DFT results

HSE06-D3(BJ)//r2SCAN+rVV10 predicts that a neutral As atom on N's site in clean InN(0001) 2x2, In adatom model (1.30 nm² slab cell) (remark: r2SCAN+rVV10 missed its lab check; includes a rearrangement of the surface) has a segregation energy from layer 6 to layer 4, negative if favorable of -0.23 eV.